Relaxed structures from a DFT study of a neutral Sb atom on Ge's site in clean Ge(001)-2×1, strained by −3.0% in its plane

They can include metastable forms and reference structures, such as a clean host or a free molecule. Learned potentials proposed many of the starting structures, and made any amorphous part.

A slab (Ge111H16Sb), relaxed in r2SCAN+rVV10 with the first 32 atoms held:
128
Lattice="10.975 0 0 0 10.975 0 0 0 32.5" pbc="T T F"
H 3.304 0.56 6
H 8.791 0.56 6
H 4.928 2.184 6
H 10.415 2.184 6
H 0.56 3.304 6
H 6.047 3.304 6
H 2.184 4.928 6
H 7.671 4.928 6
H 3.304 6.047 6
H 8.791 6.047 6
H 4.928 7.671 6
H 10.415 7.671 6
H 0.56 8.791 6
H 6.047 8.791 6
H 2.184 10.415 6
H 7.671 10.415 6
Ge 4.116 1.372 7.026
Ge 9.603 1.372 7.026
Ge 1.372 4.116 7.026
Ge 6.859 4.116 7.026
Ge 4.116 6.859 7.026
Ge 9.603 6.859 7.026
Ge 1.372 9.603 7.026
Ge 6.859 9.603 7.026
Ge 0 0 8.47
Ge 5.487 0 8.47
Ge 2.744 2.744 8.47
Ge 8.231 2.744 8.47
Ge 0 5.487 8.47
Ge 5.487 5.487 8.47
Ge 2.744 8.231 8.47
Ge 8.231 8.231 8.47
Ge 1.373 1.371 9.905
Ge 6.859 1.373 9.91
Ge 4.117 4.115 9.909
Ge 9.602 4.116 9.903
Ge 1.372 6.86 9.911
Ge 6.86 6.858 9.904
Ge 4.115 9.604 9.905
Ge 9.604 9.603 9.911
Ge 10.972 2.742 11.34
Ge 8.234 5.49 11.344
Ge 5.486 8.228 11.34
Ge 2.743 10.973 11.346
Ge 8.233 0.003 11.352
Ge 5.485 2.742 11.355
Ge 2.747 5.489 11.352
Ge 0.001 8.233 11.358
Ge 4.111 1.366 12.796
Ge 9.612 1.373 12.794
Ge 1.366 4.111 12.781
Ge 6.864 4.121 12.789
Ge 4.118 6.867 12.794
Ge 9.6 6.855 12.796
Ge 1.377 9.608 12.8
Ge 6.854 9.598 12.781
Ge 0.01 0.01 14.247
Ge 2.723 2.733 14.229
Ge 8.236 2.75 14.231
Ge 0.006 5.482 14.232
Ge 5.499 5.497 14.234
Ge 2.75 8.236 14.245
Ge 8.23 8.241 14.229
Ge 5.474 10.95 14.232
Ge 6.877 1.341 15.644
Ge 4.087 4.135 15.643
Ge 1.375 1.373 15.716
Ge 9.631 4.094 15.687
Ge 1.373 6.86 15.673
Ge 6.845 6.893 15.688
Ge 4.111 9.599 15.716
Ge 9.607 9.606 15.672
Ge 5.391 2.648 17.017
Ge 2.737 5.487 17.119
Ge 8.328 5.582 17.078
Ge 0.01 8.241 17.111
Ge 8.231 10.967 17.118
Ge 0.009 2.743 17.18
Ge 5.487 8.239 17.18
Ge 2.735 10.965 17.174
Ge 9.61 1.32 18.587
Ge 4.116 1.366 18.616
Ge 1.391 4.14 18.601
Sb 6.834 4.096 18.607
Ge 4.072 6.859 18.588
Ge 9.655 6.904 18.617
Ge 1.347 9.583 18.601
Ge 6.878 9.629 18.6
Ge 2.757 2.766 20.044
Ge 8.25 8.26 20.043
Ge 5.533 0.036 20.063
Ge 0.054 5.53 20.065
Ge 2.713 8.22 20.051
Ge 10.941 10.92 20.071
Ge 8.313 2.624 20.153
Ge 5.344 5.543 20.175
Ge 1.367 1.366 21.421
Ge 4.118 9.61 21.42
Ge 9.64 4.14 21.457
Ge 6.872 6.888 21.455
Ge 6.86 1.359 21.631
Ge 4.057 4.073 21.635
Ge 1.392 6.882 21.6
Ge 9.582 9.579 21.598
Ge 2.743 0 22.844
Ge 0.017 2.737 22.867
Ge 8.225 5.483 22.861
Ge 5.48 8.251 22.865
Ge 5.484 2.74 23.096
Ge 2.725 5.493 23.102
Ge 10.971 8.227 23.081
Ge 8.233 10.955 23.099
Ge 1.331 9.747 24.442
Ge 4.15 1.219 24.454
Ge 9.75 1.324 24.455
Ge 1.224 4.156 24.479
Ge 6.816 4.257 24.459
Ge 9.641 6.713 24.457
Ge 4.259 6.819 24.456
Ge 6.711 9.643 24.476
Ge 2.055 2.051 25.263
Ge 8.913 3.42 25.258
Ge 7.541 7.54 25.262
Ge 3.427 8.918 25.256
Ge 0.391 0.38 26.112
Ge 10.567 5.091 26.122
Ge 5.874 5.875 26.115
Ge 5.086 10.587 26.125

A slab (Ge111H16Sb), relaxed in r2SCAN+rVV10 with the first 32 atoms held:
128
Lattice="10.975 0 0 0 10.975 0 0 0 32.5" pbc="T T F"
H 3.304 0.56 6
H 8.791 0.56 6
H 4.928 2.184 6
H 10.415 2.184 6
H 0.56 3.304 6
H 6.047 3.304 6
H 2.184 4.928 6
H 7.671 4.928 6
H 3.304 6.047 6
H 8.791 6.047 6
H 4.928 7.671 6
H 10.415 7.671 6
H 0.56 8.791 6
H 6.047 8.791 6
H 2.184 10.415 6
H 7.671 10.415 6
Ge 4.116 1.372 7.026
Ge 9.603 1.372 7.026
Ge 1.372 4.116 7.026
Ge 6.859 4.116 7.026
Ge 4.116 6.859 7.026
Ge 9.603 6.859 7.026
Ge 1.372 9.603 7.026
Ge 6.859 9.603 7.026
Ge 0 0 8.47
Ge 5.487 0 8.47
Ge 2.744 2.744 8.47
Ge 8.231 2.744 8.47
Ge 0 5.487 8.47
Ge 5.487 5.487 8.47
Ge 2.744 8.231 8.47
Ge 8.231 8.231 8.47
Ge 1.372 1.372 9.91
Ge 6.867 1.36 9.909
Ge 4.116 4.116 9.91
Ge 9.615 4.108 9.902
Ge 1.36 6.867 9.909
Ge 6.858 6.858 9.904
Ge 4.108 9.615 9.902
Ge 9.603 9.603 9.916
Ge 5.469 2.714 11.343
Ge 2.714 5.469 11.343
Ge 8.261 5.505 11.33
Ge 5.505 8.261 11.33
Ge 2.74 0.002 11.357
Ge 0.002 2.739 11.356
Ge 10.973 8.235 11.369
Ge 8.235 10.973 11.369
Ge 6.961 4.024 12.719
Ge 4.024 6.961 12.719
Ge 4.11 1.358 12.818
Ge 9.618 1.366 12.812
Ge 1.358 4.109 12.817
Ge 9.607 6.855 12.818
Ge 1.367 9.618 12.811
Ge 6.855 9.606 12.818
Ge 0.005 0.005 14.269
Ge 2.707 2.706 14.256
Ge 8.268 2.728 14.286
Sb 5.493 5.493 14.272
Ge 10.97 5.482 14.268
Ge 8.246 8.245 14.257
Ge 2.728 8.268 14.286
Ge 5.482 10.97 14.267
Ge 6.861 1.364 15.7
Ge 9.616 4.12 15.744
Ge 1.365 6.86 15.7
Ge 4.12 9.615 15.744
Ge 9.612 9.611 15.706
Ge 1.358 1.357 15.751
Ge 4.015 4.015 15.806
Ge 6.956 6.955 15.851
Ge 8.233 0 17.145
Ge 0.001 8.232 17.145
Ge -0.001 2.741 17.208
Ge 5.506 2.712 17.176
Ge 2.712 5.506 17.177
Ge 8.264 5.467 17.24
Ge 5.468 8.263 17.24
Ge 2.742 10.973 17.209
Ge 4.13 1.381 18.644
Ge 9.577 1.353 18.626
Ge 1.381 4.13 18.644
Ge 6.839 4.09 18.641
Ge 4.091 6.839 18.642
Ge 9.639 6.889 18.644
Ge 1.353 9.575 18.627
Ge 6.89 9.638 18.643
Ge 5.507 0.019 20.086
Ge 8.189 2.694 20.091
Ge 2.787 2.788 20.09
Ge 0.019 5.506 20.087
Ge 5.468 5.468 20.078
Ge 2.695 8.188 20.092
Ge 8.277 8.276 20.09
Ge 10.954 10.954 20.063
Ge 1.374 1.377 21.434
Ge 9.59 4.107 21.444
Ge 6.867 6.869 21.442
Ge 4.107 9.592 21.444
Ge 6.838 1.353 21.622
Ge 4.135 4.136 21.618
Ge 1.354 6.837 21.623
Ge 9.627 9.626 21.614
Ge 2.739 0.001 22.857
Ge 10.973 2.74 22.859
Ge 8.226 5.486 22.865
Ge 5.486 8.229 22.865
Ge 5.486 2.745 23.098
Ge 2.745 5.486 23.1
Ge -0.001 8.232 23.095
Ge 8.233 10.973 23.095
Ge 3.966 1.41 24.458
Ge 9.562 1.516 24.462
Ge 1.412 3.965 24.461
Ge 7.002 4.074 24.467
Ge 9.457 6.9 24.463
Ge 4.076 7.003 24.467
Ge 6.904 9.455 24.464
Ge 1.519 9.562 24.461
Ge 0.685 0.684 25.267
Ge 10.287 4.798 25.26
Ge 6.174 6.173 25.271
Ge 4.806 10.291 25.265
Ge 2.352 2.349 26.122
Ge 8.623 3.133 26.122
Ge 7.842 7.838 26.126
Ge 3.138 8.627 26.12

A slab (Ge111H16Sb), relaxed in r2SCAN+rVV10 with the first 32 atoms held:
128
Lattice="10.975 0 0 0 10.975 0 0 0 32.5" pbc="T T F"
H 3.304 0.56 6
H 8.791 0.56 6
H 4.928 2.184 6
H 10.415 2.184 6
H 0.56 3.304 6
H 6.047 3.304 6
H 2.184 4.928 6
H 7.671 4.928 6
H 3.304 6.047 6
H 8.791 6.047 6
H 4.928 7.671 6
H 10.415 7.671 6
H 0.56 8.791 6
H 6.047 8.791 6
H 2.184 10.415 6
H 7.671 10.415 6
Ge 4.116 1.372 7.026
Ge 9.603 1.372 7.026
Ge 1.372 4.116 7.026
Ge 6.859 4.116 7.026
Ge 4.116 6.859 7.026
Ge 9.603 6.859 7.026
Ge 1.372 9.603 7.026
Ge 6.859 9.603 7.026
Ge 0 0 8.47
Ge 5.487 0 8.47
Ge 2.744 2.744 8.47
Ge 8.231 2.744 8.47
Ge 0 5.487 8.47
Ge 5.487 5.487 8.47
Ge 2.744 8.231 8.47
Ge 8.231 8.231 8.47
Ge 1.372 1.372 9.91
Ge 6.867 1.36 9.909
Ge 4.116 4.117 9.91
Ge 9.615 4.108 9.902
Ge 1.36 6.867 9.909
Ge 6.858 6.858 9.904
Ge 4.108 9.615 9.902
Ge 9.603 9.603 9.916
Ge 5.47 2.714 11.342
Ge 2.714 5.47 11.343
Ge 8.262 5.506 11.331
Ge 5.505 8.261 11.33
Ge 2.74 0.002 11.357
Ge 0.002 2.74 11.356
Ge 10.973 8.235 11.369
Ge 8.236 10.973 11.37
Ge 6.96 4.024 12.719
Ge 4.024 6.96 12.719
Ge 4.111 1.358 12.817
Ge 9.62 1.366 12.812
Ge 1.358 4.11 12.817
Ge 9.607 6.855 12.818
Ge 1.367 9.619 12.812
Ge 6.855 9.607 12.818
Ge 0.013 0.012 14.271
Ge 2.714 2.714 14.253
Ge 8.264 2.723 14.284
Sb 5.502 5.502 14.275
Ge 10.965 5.478 14.27
Ge 2.723 8.264 14.284
Ge 8.253 8.253 14.256
Ge 5.478 10.965 14.27
Ge 6.858 1.362 15.7
Ge 9.61 4.114 15.745
Ge 1.363 6.858 15.7
Ge 4.115 9.609 15.744
Ge 9.617 9.617 15.707
Ge 1.368 1.367 15.751
Ge 4.021 4.02 15.804
Ge 6.966 6.965 15.854
Ge 8.235 0.003 17.145
Ge 0.003 8.234 17.146
Ge 2.745 0.001 17.208
Ge 0.002 2.744 17.208
Ge 5.509 2.715 17.176
Ge 2.715 5.509 17.176
Ge 8.267 5.47 17.241
Ge 5.471 8.266 17.241
Ge 9.586 1.349 18.627
Ge 4.139 1.378 18.644
Ge 1.379 4.139 18.643
Ge 6.836 4.099 18.642
Ge 4.1 6.835 18.642
Ge 9.648 6.886 18.645
Ge 1.35 9.584 18.627
Ge 6.887 9.647 18.644
Ge 5.536 0.048 20.105
Ge 8.218 2.723 20.071
Ge 2.766 2.766 20.071
Ge 5.445 5.445 20.097
Ge 0.05 5.535 20.106
Ge 2.723 8.216 20.073
Ge 8.254 8.254 20.071
Ge 10.933 10.932 20.083
Ge 1.365 1.367 21.435
Ge 9.607 4.124 21.444
Ge 6.855 6.859 21.441
Ge 4.123 9.609 21.444
Ge 6.886 1.401 21.622
Ge 4.093 4.095 21.619
Ge 1.401 6.885 21.624
Ge 9.586 9.585 21.615
Ge 2.745 0.006 22.858
Ge 0.002 2.745 22.859
Ge 8.231 5.492 22.863
Ge 5.489 8.234 22.866
Ge 8.236 0.002 23.095
Ge 5.491 2.75 23.098
Ge 2.749 5.491 23.101
Ge 0.003 8.236 23.096
Ge 4.16 1.229 24.461
Ge 9.755 1.33 24.463
Ge 1.228 4.156 24.461
Ge 6.821 4.268 24.465
Ge 9.649 6.716 24.462
Ge 4.268 6.818 24.47
Ge 6.718 9.647 24.462
Ge 1.337 9.753 24.461
Ge 2.061 2.059 25.266
Ge 8.919 3.428 25.265
Ge 7.553 7.551 25.27
Ge 3.437 8.921 25.263
Ge 0.396 0.392 26.124
Ge 10.586 5.095 26.12
Ge 5.888 5.884 26.129
Ge 5.101 10.589 26.121

A slab (Ge111H16Sb, net moment 1 μB), relaxed in r2SCAN+rVV10 with the first 32 atoms held:
128
Lattice="10.975 0 0 0 10.975 0 0 0 32.5" pbc="T T F"
H 3.304 0.56 6
H 8.791 0.56 6
H 4.928 2.184 6
H 10.415 2.184 6
H 0.56 3.304 6
H 6.047 3.304 6
H 2.184 4.928 6
H 7.671 4.928 6
H 3.304 6.047 6
H 8.791 6.047 6
H 4.928 7.671 6
H 10.415 7.671 6
H 0.56 8.791 6
H 6.047 8.791 6
H 2.184 10.415 6
H 7.671 10.415 6
Ge 4.116 1.372 7.026
Ge 9.603 1.372 7.026
Ge 1.372 4.116 7.026
Ge 6.859 4.116 7.026
Ge 4.116 6.859 7.026
Ge 9.603 6.859 7.026
Ge 1.372 9.603 7.026
Ge 6.859 9.603 7.026
Ge 0 0 8.47
Ge 5.487 0 8.47
Ge 2.744 2.744 8.47
Ge 8.231 2.744 8.47
Ge 0 5.487 8.47
Ge 5.487 5.487 8.47
Ge 2.744 8.231 8.47
Ge 8.231 8.231 8.47
Ge 1.372 1.372 9.904
Ge 6.859 1.371 9.91
Ge 4.115 4.116 9.91
Ge 9.603 4.116 9.904
Ge 1.372 6.859 9.91
Ge 6.859 6.86 9.904
Ge 4.116 9.603 9.904
Ge 9.603 9.603 9.91
Ge 2.743 0 11.341
Ge 0.001 2.745 11.343
Ge 8.231 5.488 11.342
Ge 5.488 8.232 11.343
Ge 8.231 0 11.355
Ge 5.486 2.743 11.353
Ge 2.744 5.488 11.356
Ge -0.001 8.231 11.353
Ge 4.109 1.366 12.791
Ge 9.608 1.378 12.791
Ge 1.368 4.111 12.793
Ge 6.863 4.12 12.789
Ge 4.121 6.865 12.793
Ge 9.599 6.854 12.791
Ge 1.376 9.607 12.789
Ge 6.855 9.599 12.793
Ge 0.006 0.005 14.232
Ge 2.734 2.731 14.237
Ge 8.24 2.756 14.232
Ge 5.493 5.491 14.234
Ge 10.97 5.484 14.235
Ge 2.754 8.243 14.234
Ge 8.222 8.22 14.235
Ge 5.48 10.97 14.235
Ge 1.369 1.365 15.701
Ge 6.858 1.379 15.653
Ge 4.113 4.113 15.658
Ge 9.604 4.119 15.698
Ge 1.375 6.865 15.657
Ge 6.858 6.852 15.7
Ge 4.117 9.606 15.702
Ge 9.602 9.601 15.654
Ge 5.488 2.747 17.097
Ge 10.971 2.741 17.147
Ge 2.741 5.487 17.091
Ge 0.004 8.237 17.093
Ge 5.482 8.222 17.149
Ge 8.224 10.974 17.082
Ge 2.745 0 17.158
Ge 8.236 5.489 17.157
Ge 9.574 1.346 18.556
Ge 4.136 1.398 18.573
Ge 1.388 4.134 18.56
Ge 6.84 4.097 18.572
Ge 4.09 6.832 18.571
Ge 9.633 6.885 18.567
Ge 1.357 9.577 18.578
Ge 6.877 9.62 18.554
Ge 5.499 0.004 20.001
Ge 8.187 2.693 20.012
Ge 2.783 2.798 20.014
Ge 0.032 5.513 20.011
Ge 5.466 5.466 20.018
Ge 2.702 8.175 20.028
Ge 8.277 8.283 20.004
Ge 10.947 10.959 20.002
Ge 1.365 1.399 21.358
Ge 9.59 4.109 21.357
Ge 6.848 6.913 21.361
Ge 4.106 9.581 21.38
Ge 6.852 1.325 21.528
Ge 9.621 9.616 21.542
Ge 4.107 4.149 21.554
Ge 1.374 6.82 21.568
Ge 8.226 5.518 22.743
Ge 0.006 2.777 22.802
Ge 5.464 8.221 22.834
Ge 2.695 10.954 22.767
Ge 8.247 0 23.028
Ge 5.408 2.647 22.965
Ge 0.001 8.226 23.012
Ge 2.79 5.526 23.09
Ge 3.949 1.325 24.385
Ge 9.586 1.515 24.395
Ge 1.498 3.94 24.425
Ge 9.523 6.813 24.372
Ge 1.514 9.526 24.407
Ge 6.908 9.488 24.421
Sb 6.86 4.176 24.517
Ge 4.229 6.936 24.478
Ge 0.71 0.671 25.218
Ge 10.347 4.714 25.229
Ge 4.766 10.202 25.241
Ge 7.637 7.576 25.744
Ge 3.103 8.534 26.047
Ge 2.409 2.316 26.081
Ge 8.686 3.056 26.143
Ge 5.711 5.9 26.205

A slab (Ge111H16Sb), relaxed in r2SCAN+rVV10 with the first 32 atoms held:
128
Lattice="10.975 0 0 0 10.975 0 0 0 32.5" pbc="T T F"
H 3.304 0.56 6
H 8.791 0.56 6
H 4.928 2.184 6
H 10.415 2.184 6
H 0.56 3.304 6
H 6.047 3.304 6
H 2.184 4.928 6
H 7.671 4.928 6
H 3.304 6.047 6
H 8.791 6.047 6
H 4.928 7.671 6
H 10.415 7.671 6
H 0.56 8.791 6
H 6.047 8.791 6
H 2.184 10.415 6
H 7.671 10.415 6
Ge 4.116 1.372 7.026
Ge 9.603 1.372 7.026
Ge 1.372 4.116 7.026
Ge 6.859 4.116 7.026
Ge 4.116 6.859 7.026
Ge 9.603 6.859 7.026
Ge 1.372 9.603 7.026
Ge 6.859 9.603 7.026
Ge 0 0 8.47
Ge 5.487 0 8.47
Ge 2.744 2.744 8.47
Ge 8.231 2.744 8.47
Ge 0 5.487 8.47
Ge 5.487 5.487 8.47
Ge 2.744 8.231 8.47
Ge 8.231 8.231 8.47
Ge 1.371 1.372 9.903
Ge 6.859 1.371 9.91
Ge 4.116 4.116 9.91
Ge 9.603 4.116 9.904
Ge 1.372 6.859 9.91
Ge 6.859 6.86 9.903
Ge 4.116 9.603 9.903
Ge 9.603 9.603 9.91
Ge 2.743 0 11.344
Ge 0 2.744 11.345
Ge 8.231 5.488 11.344
Ge 5.488 8.231 11.345
Ge 8.231 -0.001 11.357
Ge 5.487 2.743 11.357
Ge 2.744 5.487 11.358
Ge 0 8.231 11.357
Ge 4.109 1.367 12.792
Ge 9.608 1.377 12.791
Ge 1.367 4.109 12.794
Ge 6.864 4.121 12.791
Ge 4.12 6.865 12.792
Ge 9.597 6.854 12.792
Ge 1.377 9.608 12.791
Ge 6.855 9.597 12.794
Ge 0.006 0.006 14.238
Ge 2.733 2.732 14.244
Ge 8.241 2.754 14.24
Ge 5.494 5.494 14.239
Ge 10.967 5.48 14.239
Ge 2.754 8.242 14.24
Ge 8.221 8.22 14.243
Ge 5.479 10.968 14.239
Ge 1.367 1.366 15.706
Ge 6.858 1.376 15.655
Ge 4.114 4.115 15.659
Ge 9.606 4.117 15.705
Ge 1.373 6.862 15.656
Ge 6.856 6.854 15.706
Ge 4.118 9.605 15.705
Ge 9.602 9.603 15.659
Ge 8.226 0.002 17.096
Ge 5.488 2.746 17.103
Ge 2.741 5.489 17.099
Ge 0.001 8.23 17.1
Ge 10.973 2.741 17.166
Ge 8.229 5.483 17.167
Ge 5.485 8.228 17.166
Ge 2.742 10.972 17.167
Ge 4.135 1.397 18.573
Ge 9.57 1.35 18.574
Ge 1.397 4.136 18.572
Ge 6.837 4.089 18.582
Ge 4.088 6.834 18.576
Ge 9.626 6.881 18.57
Ge 1.352 9.572 18.578
Ge 6.881 9.627 18.569
Ge 5.502 0.02 20.021
Ge 8.18 2.691 20.046
Ge 2.799 2.8 20.034
Ge 0.02 5.502 20.021
Ge 5.463 5.467 20.031
Ge 2.696 8.176 20.045
Ge 8.28 8.282 20.022
Ge 10.949 10.952 20.016
Ge 1.378 1.392 21.356
Ge 9.571 4.125 21.382
Ge 6.869 6.886 21.365
Ge 4.115 9.58 21.381
Ge 6.827 1.345 21.567
Ge 4.138 4.132 21.577
Ge 1.352 6.822 21.566
Ge 9.621 9.617 21.554
Ge 2.729 0 22.784
Ge 10.965 2.745 22.793
Ge 8.195 5.491 22.811
Ge 5.48 8.212 22.823
Ge 5.494 2.74 23.082
Ge 2.747 5.488 23.083
Ge 10.947 8.2 23.05
Ge 8.205 10.94 23.055
Ge 3.963 1.384 24.408
Ge 9.543 1.508 24.384
Ge 1.413 3.946 24.422
Ge 6.969 4.153 24.408
Ge 9.403 6.899 24.426
Ge 4.151 6.968 24.413
Ge 6.93 9.384 24.445
Ge 1.51 9.539 24.381
Ge 0.692 0.687 25.219
Ge 10.243 4.759 25.206
Ge 4.785 10.218 25.21
Ge 8.57 3.106 26.042
Ge 3.106 8.57 26.045
Ge 2.368 2.34 26.096
Sb 5.852 5.849 26.09
Ge 7.861 7.829 26.17

A slab (Ge111H16Sb, net moment 1 μB), relaxed in r2SCAN+rVV10 with the first 32 atoms held:
128
Lattice="10.975 0 0 0 10.975 0 0 0 32.5" pbc="T T F"
H 3.304 0.56 6
H 8.791 0.56 6
H 4.928 2.184 6
H 10.415 2.184 6
H 0.56 3.304 6
H 6.047 3.304 6
H 2.184 4.928 6
H 7.671 4.928 6
H 3.304 6.047 6
H 8.791 6.047 6
H 4.928 7.671 6
H 10.415 7.671 6
H 0.56 8.791 6
H 6.047 8.791 6
H 2.184 10.415 6
H 7.671 10.415 6
Ge 4.116 1.372 7.026
Ge 9.603 1.372 7.026
Ge 1.372 4.116 7.026
Ge 6.859 4.116 7.026
Ge 4.116 6.859 7.026
Ge 9.603 6.859 7.026
Ge 1.372 9.603 7.026
Ge 6.859 9.603 7.026
Ge 0 0 8.47
Ge 5.487 0 8.47
Ge 2.744 2.744 8.47
Ge 8.231 2.744 8.47
Ge 0 5.487 8.47
Ge 5.487 5.487 8.47
Ge 2.744 8.231 8.47
Ge 8.231 8.231 8.47
Ge 1.371 1.372 9.904
Ge 6.86 1.371 9.91
Ge 4.115 4.116 9.91
Ge 9.603 4.116 9.904
Ge 1.372 6.859 9.91
Ge 6.859 6.86 9.904
Ge 4.116 9.603 9.904
Ge 9.603 9.603 9.91
Ge 2.742 0 11.342
Ge 0 2.744 11.343
Ge 8.231 5.488 11.342
Ge 5.487 8.232 11.344
Ge 8.231 0 11.355
Ge 5.487 2.743 11.352
Ge 2.744 5.487 11.356
Ge 0 8.231 11.353
Ge 4.111 1.368 12.788
Ge 9.607 1.377 12.791
Ge 1.367 4.11 12.793
Ge 6.863 4.119 12.789
Ge 4.119 6.866 12.792
Ge 9.598 6.855 12.79
Ge 1.375 9.607 12.79
Ge 6.856 9.598 12.794
Ge 0.003 0.004 14.233
Ge 2.735 2.732 14.235
Ge 8.239 2.754 14.233
Ge 5.493 5.493 14.231
Ge 10.969 5.483 14.234
Ge 2.751 8.242 14.236
Ge 8.223 8.22 14.237
Ge 5.48 10.971 14.232
Ge 1.37 1.364 15.697
Ge 6.859 1.375 15.655
Ge 4.111 4.118 15.655
Ge 9.603 4.12 15.697
Ge 1.369 6.864 15.66
Ge 6.858 6.851 15.698
Ge 4.117 9.608 15.698
Ge 9.601 9.601 15.66
Ge -0.001 2.741 17.142
Ge 5.488 2.75 17.089
Ge 2.74 5.489 17.091
Ge 5.486 8.228 17.143
Ge 10.974 8.233 17.102
Ge 8.223 10.973 17.09
Ge 8.235 5.489 17.157
Ge 2.739 10.969 17.157
Ge 9.584 1.345 18.555
Ge 4.135 1.399 18.557
Ge 1.384 4.138 18.559
Ge 6.842 4.092 18.57
Ge 4.088 6.846 18.561
Ge 9.622 6.884 18.579
Ge 1.357 9.571 18.584
Ge 6.884 9.609 18.563
Ge 5.486 0 19.986
Ge 8.217 2.713 20.009
Ge 2.767 2.776 20.003
Ge 0.026 5.509 20.014
Ge 5.483 5.493 19.998
Ge 2.707 8.177 20.039
Ge 8.271 8.274 20.033
Ge 10.942 10.948 20.008
Ge 1.355 1.39 21.364
Ge 9.584 4.134 21.388
Ge 6.855 6.889 21.398
Ge 4.112 9.589 21.39
Ge 6.922 1.266 21.479
Ge 4.054 4.213 21.49
Ge 1.355 6.832 21.567
Ge 9.627 9.61 21.56
Ge 10.964 2.756 22.802
Ge 8.209 5.497 22.813
Ge 5.462 8.224 22.845
Ge 2.69 10.953 22.775
Ge 10.959 8.202 23.033
Sb 5.503 2.745 23.11
Ge 2.738 5.503 23.086
Ge 8.23 10.933 23.064
Ge 9.541 1.527 24.399
Ge 1.451 3.919 24.429
Ge 9.455 6.882 24.418
Ge 4.142 6.96 24.448
Ge 1.497 9.524 24.401
Ge 3.877 1.243 24.502
Ge 6.96 9.377 24.464
Ge 7.071 4.252 24.567
Ge 0.652 0.652 25.225
Ge 10.315 4.767 25.213
Ge 4.809 10.128 25.268
Ge 6.048 6.122 25.723
Ge 2.324 2.308 26.137
Ge 8.654 3.111 26.112
Ge 3.066 8.527 26.066
Ge 7.93 7.841 26.161

A slab (Ge111H16Sb, net moment 1 μB), relaxed in r2SCAN+rVV10 with the first 32 atoms held:
128
Lattice="10.975 0 0 0 10.975 0 0 0 32.5" pbc="T T F"
H 3.304 0.56 6
H 8.791 0.56 6
H 4.928 2.184 6
H 10.415 2.184 6
H 0.56 3.304 6
H 6.047 3.304 6
H 2.184 4.928 6
H 7.671 4.928 6
H 3.304 6.047 6
H 8.791 6.047 6
H 4.928 7.671 6
H 10.415 7.671 6
H 0.56 8.791 6
H 6.047 8.791 6
H 2.184 10.415 6
H 7.671 10.415 6
Ge 4.116 1.372 7.026
Ge 9.603 1.372 7.026
Ge 1.372 4.116 7.026
Ge 6.859 4.116 7.026
Ge 4.116 6.859 7.026
Ge 9.603 6.859 7.026
Ge 1.372 9.603 7.026
Ge 6.859 9.603 7.026
Ge 0 0 8.47
Ge 5.487 0 8.47
Ge 2.744 2.744 8.47
Ge 8.231 2.744 8.47
Ge 0 5.487 8.47
Ge 5.487 5.487 8.47
Ge 2.744 8.231 8.47
Ge 8.231 8.231 8.47
Ge 1.372 1.372 9.903
Ge 6.859 1.372 9.911
Ge 4.116 4.116 9.911
Ge 9.604 4.115 9.903
Ge 1.372 6.859 9.911
Ge 6.859 6.86 9.903
Ge 4.116 9.603 9.904
Ge 9.603 9.603 9.911
Ge 2.743 0 11.341
Ge 0 2.744 11.342
Ge 8.231 5.488 11.338
Ge 5.487 8.232 11.343
Ge 8.231 0 11.355
Ge 5.487 2.743 11.356
Ge 2.744 5.487 11.356
Ge 0 8.231 11.356
Ge 4.108 1.366 12.791
Ge 9.609 1.377 12.791
Ge 1.367 4.109 12.793
Ge 6.867 4.122 12.789
Ge 4.12 6.866 12.792
Ge 9.596 6.853 12.789
Ge 1.378 9.609 12.791
Ge 6.854 9.598 12.793
Ge 0.007 0.007 14.233
Ge 2.732 2.731 14.238
Ge 8.243 2.756 14.233
Ge 5.496 5.495 14.231
Ge 10.966 5.481 14.232
Ge 2.755 8.244 14.236
Ge 8.22 8.218 14.234
Ge 5.478 10.969 14.235
Ge 6.858 1.38 15.65
Ge 1.37 6.864 15.65
Ge 1.368 1.365 15.706
Ge 4.118 4.114 15.65
Ge 9.61 4.115 15.704
Ge 6.853 6.858 15.704
Ge 4.118 9.606 15.707
Ge 9.601 9.599 15.65
Ge 8.225 0 17.075
Ge 5.485 2.745 17.092
Ge 2.744 5.489 17.076
Ge 0.002 8.236 17.089
Ge 0.001 2.74 17.162
Ge 8.231 5.485 17.152
Ge 5.485 8.23 17.163
Ge 2.743 10.973 17.163
Ge 9.573 1.335 18.56
Ge 4.139 1.398 18.573
Ge 1.419 4.132 18.561
Ge 6.838 4.092 18.569
Ge 4.074 6.839 18.566
Ge 9.626 6.883 18.559
Ge 1.352 9.573 18.577
Ge 6.881 9.639 18.565
Ge 5.507 0.03 20.02
Ge 8.163 2.668 20.01
Ge 2.805 2.794 20.032
Ge 5.435 5.446 20
Ge 0.061 5.532 19.983
Ge 2.696 8.184 20.039
Ge 8.3 8.304 20.003
Ge 10.944 10.943 20.01
Ge 9.673 4.041 21.275
Ge 6.769 6.976 21.287
Ge 1.378 1.379 21.35
Ge 4.101 9.604 21.38
Ge 6.835 1.349 21.583
Ge 4.135 4.133 21.592
Ge 1.362 6.831 21.579
Ge 9.621 9.621 21.576
Ge 2.716 0.002 22.787
Ge 0.01 2.724 22.795
Sb 8.19 5.469 22.838
Ge 5.439 8.242 22.84
Ge 5.48 2.73 23.078
Ge 2.752 5.492 23.073
Ge 10.97 8.217 23.051
Ge 8.209 10.95 23.054
Ge 3.947 1.382 24.409
Ge 9.565 1.496 24.393
Ge 1.409 3.955 24.414
Ge 4.142 6.955 24.44
Ge 6.913 9.419 24.448
Ge 1.53 9.535 24.408
Ge 6.883 4.036 24.614
Ge 9.501 6.982 24.591
Ge 0.698 0.665 25.225
Ge 10.269 4.769 25.244
Ge 4.783 10.245 25.223
Ge 6.034 6.055 25.685
Ge 2.357 2.348 26.08
Ge 8.638 3.064 26.099
Ge 3.125 8.569 26.055
Ge 7.807 7.867 26.192
